BeGa2O4 (P21/m) / GGA-PBE / shortest distance from Ga to its first shell of neighbours: 1.824 Å / longest distance from Ga to its first shell of neighbours: 1.900 Å
In4GaAlN6 (Cm) / r²SCAN / shortest distance from Ga to its first shell of neighbours: 1.949 Å / longest distance from Ga to its first shell of neighbours: 1.970 Å
Ga6AsSb5 (Cm) / r²SCAN / shortest distance from Ga to its first shell of neighbours: 2.489 Å / longest distance from Ga to its first shell of neighbours: 2.677 Å
In2GaN3 (Pm) / GGA-PBEsol / shortest distance from Ga to its first shell of neighbours: 1.957 Å / longest distance from Ga to its first shell of neighbours: 2.010 Å
In3GaS4, isolated sheet, biaxial in-plane strain ε = +1% / GGA-PBEsol (remark: doubtful) / shortest distance from Ga to its first shell of neighbours: 2.360 Å
In7GaTe4Se4 (Pm) / r2SCAN+D3(BJ) / shortest distance from Ga to its first shell of neighbours: 2.507 Å / longest distance from Ga to its first shell of neighbours: 2.637 Å
Ga5AlP6 (Cm) / GGA-PBE / shortest distance from Ga to its first shell of neighbours: 2.382 Å / longest distance from Ga to its first shell of neighbours: 2.387 Å
CuGaSiO4 (Cc) / GGA-PBE / shortest distance from Ga to its first shell of neighbours: 1.853 Å / longest distance from Ga to its first shell of neighbours: 2.007 Å
GaAl2P2As (Cm) / GGA-PBE / shortest distance from Ga to its first shell of neighbours: 2.387 Å / longest distance from Ga to its first shell of neighbours: 2.461 Å
InGaAl2N4 (Cm) / GGA-PBEsol / shortest distance from Ga to its first shell of neighbours: 1.923 Å / longest distance from Ga to its first shell of neighbours: 1.998 Å